hexagonal Pb₃CuLa₅ in P6₃/mcm by DFT (r2SCAN) => average volume per atom 32.3 Å³ per atom
Co3GeSb5 in P2/m by DFT (r2SCAN) => average volume per atom 19.4 Å³ per atom
triclinic Pd₅SrH₈ in P1 by DFT (r2SCAN) => average volume per atom 11.3 Å³ per atom
RbPbCuS2 in P2/c by r2SCAN+rVV10 => average volume per atom 28.5 Å³ per atom